DFT results

SiCl3F adsorbed on Si-terminated NiSi2(111) by detailed balance with unit sticking on r²SCAN+rVV10//rev-vdW-DF2 (remark: the same calculation in rev-vdW-DF2 missed its lab check on binding energies) -> log10 of the thermal desorption rate constant k_des in s⁻¹ at 200 °C 12.4, log10 of the thermal desorption rate constant k_des in s⁻¹ at 300 °C 12.9, log10 of the thermal desorption rate constant k_des in s⁻¹ at 400 °C 13.3
CH2NH on the Si-terminated (021) facet of TiSi2 in the C49 structure (axis convention a < c < b) by detailed balance with unit sticking on RPBE//rev-vdW-DF2 (remark: the same calculation in rev-vdW-DF2 missed its lab check on binding energies; the surface itself rearranges) -> log10 of the thermal desorption rate constant k_des in s⁻¹ at 200 °C 7.0, log10 of the thermal desorption rate constant k_des in s⁻¹ at 300 °C 8.9, log10 of the thermal desorption rate constant k_des in s⁻¹ at 400 °C 10.2
BH2OC(CF3)(CHC(CF3)(O)) adsorbed on Ir(211) by detailed balance with unit sticking on optB88-vdW//rev-vdW-DF2 (remark: the same calculation in rev-vdW-DF2 missed its lab check on binding energies; a bond is so stretched that an adsorbate may be little more than its pieces; some starts fell apart, so it may be short-lived) -> log10 of the thermal desorption rate constant k_des in s⁻¹ at 200 °C -11.1, log10 of the thermal desorption rate constant k_des in s⁻¹ at 300 °C -6.0, log10 of the thermal desorption rate constant k_des in s⁻¹ at 400 °C -2.5
adsorbed cyclo[CH2CH2CH2CH2CH2] on the Al-terminated θ-CuAl2(001) surface by detailed balance with unit sticking on optB88-vdW//rev-vdW-DF2 (remark: the same calculation in rev-vdW-DF2 missed its lab check on binding energies) -> log10 of the thermal desorption rate constant k_des in s⁻¹ at 200 °C 10.8, log10 of the thermal desorption rate constant k_des in s⁻¹ at 300 °C 11.5, log10 of the thermal desorption rate constant k_des in s⁻¹ at 400 °C 12.0
MoBr4/MoSi2(10-11) (hexagonal phase, Si termination) by detailed balance with unit sticking on rev-vdW-DF2 (remark: this method missed its lab check on binding energies; the surface itself rearranges) -> log10 of the thermal desorption rate constant k_des in s⁻¹ at 200 °C -15.4, log10 of the thermal desorption rate constant k_des in s⁻¹ at 300 °C -9.5, log10 of the thermal desorption rate constant k_des in s⁻¹ at 400 °C -5.3
CH3F(ads) on W(110) by detailed balance with unit sticking on rev-vdW-DF2 (remark: this method missed its lab check on binding energies) -> log10 of the thermal desorption rate constant k_des in s⁻¹ at 200 °C 11.9, log10 of the thermal desorption rate constant k_des in s⁻¹ at 300 °C 12.3, log10 of the thermal desorption rate constant k_des in s⁻¹ at 400 °C 12.5
C2H6 on the silicon-terminated IrSi(011) surface, Miller index referred to axes b < a < c by detailed balance with unit sticking on optB88-vdW//rev-vdW-DF2 (remark: the same calculation in rev-vdW-DF2 missed its lab check on binding energies) -> log10 of the thermal desorption rate constant k_des in s⁻¹ at 200 °C 11.0, log10 of the thermal desorption rate constant k_des in s⁻¹ at 300 °C 11.4, log10 of the thermal desorption rate constant k_des in s⁻¹ at 400 °C 11.6
MoF4(ads) on Mo(110) by detailed balance with unit sticking on optB88-vdW//rev-vdW-DF2 (remark: the same calculation in rev-vdW-DF2 missed its lab check on binding energies) -> log10 of the thermal desorption rate constant k_des in s⁻¹ at 200 °C -26.2, log10 of the thermal desorption rate constant k_des in s⁻¹ at 300 °C -18.3, log10 of the thermal desorption rate constant k_des in s⁻¹ at 400 °C -12.8
SiCl2 adsorbed on Co/Si-terminated CoSi(100) by detailed balance with unit sticking on r²SCAN+rVV10//rev-vdW-DF2 (remark: the same calculation in rev-vdW-DF2 missed its lab check on binding energies; the slab's lower magnetic state isn't used) -> log10 of the thermal desorption rate constant k_des in s⁻¹ at 200 °C -12.8, log10 of the thermal desorption rate constant k_des in s⁻¹ at 300 °C -7.6, log10 of the thermal desorption rate constant k_des in s⁻¹ at 400 °C -4.0
atomic I adsorbed on Ni/Si-terminated NiSi(111) by detailed balance with unit sticking on optB88-vdW//rev-vdW-DF2 (remark: the same calculation in rev-vdW-DF2 missed its lab check on binding energies) -> log10 of the thermal desorption rate constant k_des in s⁻¹ at 200 °C -15.4, log10 of the thermal desorption rate constant k_des in s⁻¹ at 300 °C -10.3, log10 of the thermal desorption rate constant k_des in s⁻¹ at 400 °C -6.7
TaI3 adsorbate on Al3Ta(110), Al-terminated by detailed balance with unit sticking on optB88-vdW//rev-vdW-DF2 (remark: the same calculation in rev-vdW-DF2 missed its lab check on binding energies) -> log10 of the thermal desorption rate constant k_des in s⁻¹ at 200 °C -29.9, log10 of the thermal desorption rate constant k_des in s⁻¹ at 300 °C -21.5, log10 of the thermal desorption rate constant k_des in s⁻¹ at 400 °C -15.6
C2H6 adsorbed on IrAl(110) exposing both Al and Ir atoms by detailed balance with unit sticking on rev-vdW-DF2 (remark: this method missed its lab check on binding energies) -> log10 of the thermal desorption rate constant k_des in s⁻¹ at 200 °C 11.8, log10 of the thermal desorption rate constant k_des in s⁻¹ at 300 °C 12.1, log10 of the thermal desorption rate constant k_des in s⁻¹ at 400 °C 12.2
C2H2 adsorbed on the Si-terminated TiSi(210) surface (b < c < a) by detailed balance with unit sticking on optB88-vdW//rev-vdW-DF2 (remark: the same calculation in rev-vdW-DF2 missed its lab check on binding energies) -> log10 of the thermal desorption rate constant k_des in s⁻¹ at 200 °C -8.4, log10 of the thermal desorption rate constant k_des in s⁻¹ at 300 °C -4.0, log10 of the thermal desorption rate constant k_des in s⁻¹ at 400 °C -0.8
CO(ads) on Ru(10-11) by detailed balance with unit sticking on r²SCAN+rVV10//rev-vdW-DF2 (remark: the same calculation in rev-vdW-DF2 missed its lab check on binding energies) -> log10 of the thermal desorption rate constant k_des in s⁻¹ at 200 °C -8.8, log10 of the thermal desorption rate constant k_des in s⁻¹ at 300 °C -4.5, log10 of the thermal desorption rate constant k_des in s⁻¹ at 400 °C -1.5
CH2NH adsorbate on CoSi2(111), Si-terminated by detailed balance with unit sticking on r²SCAN+rVV10//rev-vdW-DF2 (remark: the same calculation in rev-vdW-DF2 missed its lab check on binding energies) -> log10 of the thermal desorption rate constant k_des in s⁻¹ at 200 °C -1.5, log10 of the thermal desorption rate constant k_des in s⁻¹ at 300 °C 1.9, log10 of the thermal desorption rate constant k_des in s⁻¹ at 400 °C 4.2
HCHO(ads) on Ni(111) by detailed balance with unit sticking on r²SCAN+rVV10//rev-vdW-DF2 (remark: the same calculation in rev-vdW-DF2 missed its lab check on binding energies) -> log10 of the thermal desorption rate constant k_des in s⁻¹ at 200 °C 4.0, log10 of the thermal desorption rate constant k_des in s⁻¹ at 300 °C 6.2, log10 of the thermal desorption rate constant k_des in s⁻¹ at 400 °C 7.8
Al(N(CH3)2)2F adsorbed on Al-terminated γ-TiAl(110) by detailed balance with unit sticking on r²SCAN+rVV10//rev-vdW-DF2 (remark: the same calculation in rev-vdW-DF2 missed its lab check on binding energies; the slab's lower magnetic state isn't used) -> log10 of the thermal desorption rate constant k_des in s⁻¹ at 200 °C -13.4, log10 of the thermal desorption rate constant k_des in s⁻¹ at 300 °C -7.6, log10 of the thermal desorption rate constant k_des in s⁻¹ at 400 °C -3.6
aluminum amidinate Al(iPr-amd)(CH3)2 on the NiAl (110) surface terminated by aluminum and nickel, iPr-amd: N,N'-diisopropylacetamidinate by detailed balance with unit sticking on optB88-vdW//rev-vdW-DF2 (remark: the same calculation in rev-vdW-DF2 missed its lab check on binding energies) -> log10 of the thermal desorption rate constant k_des in s⁻¹ at 200 °C 8.0, log10 of the thermal desorption rate constant k_des in s⁻¹ at 300 °C 9.8, log10 of the thermal desorption rate constant k_des in s⁻¹ at 400 °C 11.0
Al(CH3CH(CH2)CH3)2I on the Al termination of Al3Ti(110) by detailed balance with unit sticking on r²SCAN+rVV10//rev-vdW-DF2 (remark: the same calculation in rev-vdW-DF2 missed its lab check on binding energies; some starts fell apart, so it may be short-lived) -> log10 of the thermal desorption rate constant k_des in s⁻¹ at 200 °C 2.6, log10 of the thermal desorption rate constant k_des in s⁻¹ at 300 °C 5.4, log10 of the thermal desorption rate constant k_des in s⁻¹ at 400 °C 7.4
SiCl4(ads) on Cu(111) by detailed balance with unit sticking on rev-vdW-DF2 (remark: this method missed its lab check on binding energies) -> log10 of the thermal desorption rate constant k_des in s⁻¹ at 200 °C 12.2, log10 of the thermal desorption rate constant k_des in s⁻¹ at 300 °C 12.7, log10 of the thermal desorption rate constant k_des in s⁻¹ at 400 °C 13.0
cyclo[CH2CH2CH2CHCH] adsorbed on N-terminated ε-TaN(10-11) by detailed balance with unit sticking on r²SCAN+rVV10//rev-vdW-DF2 (remark: the same calculation in rev-vdW-DF2 missed its lab check on binding energies) -> log10 of the thermal desorption rate constant k_des in s⁻¹ at 200 °C -6.4, log10 of the thermal desorption rate constant k_des in s⁻¹ at 300 °C -2.1, log10 of the thermal desorption rate constant k_des in s⁻¹ at 400 °C 0.9
Al(C2H5)2Cp adsorbed on Al/Rh-terminated RhAl(110) by detailed balance with unit sticking on r²SCAN+rVV10//rev-vdW-DF2 (remark: the same calculation in rev-vdW-DF2 missed its lab check on binding energies) -> log10 of the thermal desorption rate constant k_des in s⁻¹ at 200 °C -11.1, log10 of the thermal desorption rate constant k_des in s⁻¹ at 300 °C -5.5, log10 of the thermal desorption rate constant k_des in s⁻¹ at 400 °C -1.7
adsorbed Al(CH3CH(CH2)CH3)I2 on the mixed Al–Sc-terminated (111) facet of Al3Sc by detailed balance with unit sticking on RPBE//rev-vdW-DF2 (remark: the same calculation in rev-vdW-DF2 missed its lab check on binding energies; some starts fell apart, so it may be short-lived) -> log10 of the thermal desorption rate constant k_des in s⁻¹ at 200 °C 8.4, log10 of the thermal desorption rate constant k_des in s⁻¹ at 300 °C 10.1, log10 of the thermal desorption rate constant k_des in s⁻¹ at 400 °C 11.2
SiO adsorbed on Ni-terminated δ-Ni2Si(100) (axes b < a < c) by detailed balance with unit sticking on optB88-vdW//rev-vdW-DF2 (remark: the same calculation in rev-vdW-DF2 missed its lab check on binding energies) -> log10 of the thermal desorption rate constant k_des in s⁻¹ at 200 °C -7.6, log10 of the thermal desorption rate constant k_des in s⁻¹ at 300 °C -3.4, log10 of the thermal desorption rate constant k_des in s⁻¹ at 400 °C -0.5
CH3CCH adsorbed on HfN(100) exposing both Hf and N atoms by detailed balance with unit sticking on r²SCAN+rVV10//rev-vdW-DF2 (remark: the same calculation in rev-vdW-DF2 missed its lab check on binding energies; the program warned about an electronic state) -> log10 of the thermal desorption rate constant k_des in s⁻¹ at 200 °C -5.3, log10 of the thermal desorption rate constant k_des in s⁻¹ at 300 °C -1.5, log10 of the thermal desorption rate constant k_des in s⁻¹ at 400 °C 1.2
SiH3I adsorbed on Ru/Si-terminated CsCl-type RuSi(110) by detailed balance with unit sticking on RPBE//rev-vdW-DF2 (remark: the same calculation in rev-vdW-DF2 missed its lab check on binding energies; a pose with a barely broken bond is lower; some starts fell apart, so it may be short-lived) -> log10 of the thermal desorption rate constant k_des in s⁻¹ at 200 °C 7.2, log10 of the thermal desorption rate constant k_des in s⁻¹ at 300 °C 8.8, log10 of the thermal desorption rate constant k_des in s⁻¹ at 400 °C 9.9
NO(ads) on Rh(111) by detailed balance with unit sticking on optB88-vdW//rev-vdW-DF2 (remark: the same calculation in rev-vdW-DF2 missed its lab check on binding energies) -> log10 of the thermal desorption rate constant k_des in s⁻¹ at 200 °C -10.3, log10 of the thermal desorption rate constant k_des in s⁻¹ at 300 °C -5.6, log10 of the thermal desorption rate constant k_des in s⁻¹ at 400 °C -2.3
AlClF2 adsorbate on RuAl(100), Al-terminated by detailed balance with unit sticking on rev-vdW-DF2 (remark: this method missed its lab check on binding energies) -> log10 of the thermal desorption rate constant k_des in s⁻¹ at 200 °C -11.2, log10 of the thermal desorption rate constant k_des in s⁻¹ at 300 °C -6.2, log10 of the thermal desorption rate constant k_des in s⁻¹ at 400 °C -2.8
cyclo[CH(CH2CH3)CH2CH2CH2CH2] adsorbed on Co(0001) by detailed balance with unit sticking on optB88-vdW//rev-vdW-DF2 (remark: the same calculation in rev-vdW-DF2 missed its lab check on binding energies) -> log10 of the thermal desorption rate constant k_des in s⁻¹ at 200 °C 7.7, log10 of the thermal desorption rate constant k_des in s⁻¹ at 300 °C 9.2, log10 of the thermal desorption rate constant k_des in s⁻¹ at 400 °C 10.3
SiF2 adsorbate on Mo5Si3(110), Si-terminated by detailed balance with unit sticking on rev-vdW-DF2 (remark: this method missed its lab check on binding energies) -> log10 of the thermal desorption rate constant k_des in s⁻¹ at 200 °C -6.0, log10 of the thermal desorption rate constant k_des in s⁻¹ at 300 °C -2.1, log10 of the thermal desorption rate constant k_des in s⁻¹ at 400 °C 0.7
CH3CH2CHCH2 on the silicon-terminated PtSi(011) surface, Miller index referred to axes b < a < c by detailed balance with unit sticking on optB88-vdW//rev-vdW-DF2 (remark: the same calculation in rev-vdW-DF2 missed its lab check on binding energies) -> log10 of the thermal desorption rate constant k_des in s⁻¹ at 200 °C -0.6, log10 of the thermal desorption rate constant k_des in s⁻¹ at 300 °C 2.7, log10 of the thermal desorption rate constant k_des in s⁻¹ at 400 °C 4.9